## ScFe8Al3 [P3m1], neutral Fe vacancy (site 1 of 4), 36-atom cell, from the pure elements
r2SCAN results
formation enthalpy: 1.4 eV

## ordered In0.4Ga0.6As0.8Sb0.2 [I-4m2]
r2SCAN results
a-axis length: 4.189 Å
c: 29.80 Å

## LaNiO6I(11-20) surface [P312], 5.2 Å film
PBEsol results
ionization potential (IP): 5.9 eV

## TiNi2Cu [Pmmn], Mg_Ti, 1 in 8
PET-OMat-S (machine-learned potential) results
energy of substitution: 1.0 eV

## B-Ta2O5 [C2/c], Bi substituting for Ta, 1 in 8
HSE06 results
a-axis length: 12.90 Å
unit cell dimension b: 4.890 Å
c: 5.555 Å
avg. dopant–NN distance (6 neighbors): 2.072 Å
relative change in volume per atom: 1.326 %

## Ba2SrPd9 [C2/m], neutral Vac_Pd (site 1 of 3), 36-atom cell
r2SCAN+SOC results
electronic DOS in a window of about ±0.4 eV centered on the Fermi energy: 0.664 states/eV per atom

## GeTiSe3 [R-3], two-dimensional crystal, 2 layers
rVV10 results
net magnetic moment μ: 0.0 μ_B/atom

## MoIr5 [C2/m], (010) surface, 7.7 Å film
HSE12+SOC results
remark: doubtful: it includes the strain energy of another functional's geometry
surface energy: 3.6 J/m2

## TaW2MoAs6 [Cm], neutral W_As (next to 1 Mo and 3 W), 30-atom cell, from the pure elements
PET-MAD-S 1.6 (machine-learned potential) results
formation enthalpy: 2.7 eV

## BaAlInPo4 [I222]
LDA results
atomic volume: 37 Å³/atom

## IrO2 [Pa-3]
vdW-DF-C09 results
electronic DOS in a window of about ±0.4 eV centered on the Fermi energy: 0.621 states/eV per atom

## Ag2SbTe2Se [Cm], neutral Se vacancy, 36-atom cell, from the pure elements
r2SCAN results
remark: doubtful: it includes the strain energy of another functional's geometry
formation enthalpy: 0.8 eV

## CuBS2 [I-42d], Co_Cu, 1 in 8
r2SCAN+rVV10 results
remark: doubtful: the run may have ended in a false, metastable or unconverged electronic or spin state
energy of substitution: 0.8 eV

## Ti3S(110) surface [Cmcm], 9.4 Å film
r2SCAN results
computed electronic band gap: 0.0 eV
experimental value: bulk Ti3S (phase not stated): band gap = 0 eV (metallic, no gap)

## MgSc6SnN8 [P-42m], neutral N vacancy (next to 1 Mg and 3 Sc), 32-atom cell
HSE06 results
computed largest energy gap near the Fermi level: 1.077 eV
computed energy gap between occupied and unoccupied states: 0.554 eV
net spin magnetic moment per cell: 1 μB
highest spin moment of any atom: 0.064 μB

## ZrTiSn [P-62m]
MACE-MPA-0 (machine-learned potential) results
atomic volume: 21 Å³/atom